Crystal & Symmetry & Functional & ρ [g/cm³] & Nearest-neighbor distance averaged over all atoms [Å] & a [Å] & Unit-cell parameter b [Å] & c-axis length [Å] & Average distance from the Co site to its 8 nearest neighbors [Å] \\
\hline
orthorhombic CoFe₄ & Fmmm & DFT (PBEsol) & 8.588 & 2.415 & 2.784 & 3.961 & 19.80 & 2.416 \\